Simulation summary

Within DFT (LDA), trigonal SrAu2AgZn2 (#164) (remark: doubtful: it includes the strain energy of another functional's geometry) is found to have a heat of formation of -0.4 eV/atom.

Within DFT-HSE06, γ-CuMoO4 is found to have a heat of formation of -1.5 eV/atom.

Within PET-MAD-S 1.6 (machine-learned potential), monoclinic MgCdAgInS4 (#8) is found to have a heat of formation of -0.9 eV/atom.

Within PET-OMat-S (machine-learned potential), triclinic CoPd2Ge7Sb (#1) is found to have a heat of formation of -0.1 eV/atom.

Zr4CuSe4S4 (F-43m) was studied in DFT-HSE06 (remark: doubtful: it includes the strain energy of another functional's geometry), where its heat of formation equals -1.5 eV/atom.

Within WC, monoclinic CsRbIn2Br4 (#5) (remark: doubtful: it includes the strain energy of another functional's geometry) is found to have a heat of formation of -1.3 eV/atom.

Sc5SiSe5 (C2/m) was studied in vdW-DF2 (remark: doubtful: it includes the strain energy of another functional's geometry), where its heat of formation equals -1.6 eV/atom.

monoclinic AgInTeSe (#4) was studied in DFT-r2SCAN, where its heat of formation equals -0.4 eV/atom.